Simulation summary

Q: What does HSE06 give for the O interstitial near the amorphous Al₂O₃/bixbyite In₂O₃(001) interface (0.0 Å into the amorphous Al2O3 from interface 2, bonded to 1 Al + 1 In + 1 O at charge +2, bonded to 4 In at charge -2) (remark: one site in one model; a metastable level; this method missed its lab check; includes rebonding)?
A: The vertical level above valence band of bixbyite In2O3 (charge +1 to 0) is 3.28 eV, the E_relax after vertical transition (+1 → 0) is 2.21 eV and the ΔQ = (Σ mi ΔR_i²)^½ between charge states +1 and 0 is 10.9 amu^½ Å.